DFT results

formula	case	theory	remark	result
Si(nPr)Cl3 adsorbed on bare θ-TaN(0001), ending in Ta	coverage 1.12 per nm², intact	r²SCAN+rVV10	this method missed its lab check; the surface is metastable, as it has a lower form; at best metastable, as a reacted form is lower in r2SCAN+rVV10	adsorption energy (negative if bound) -0.99 eV
adlayer of SiH on the Si-terminated (011) surface of MnP-type RhSi (lattice parameters b < a < c)	1.58 nm² cell	rev-vdW-DF2	-	work function (0.6 per nm²) 4.74 eV; mean Bader charge per adsorbate (0.6 per nm²) 0.41 e; work function (2.5 per nm²) 4.65 eV; mean Bader charge per adsorbate (2.5 per nm²) 0.36 e; work function (5.1 per nm²) 4.62 eV; mean Bader charge per adsorbate (5.1 per nm²) 0.31 e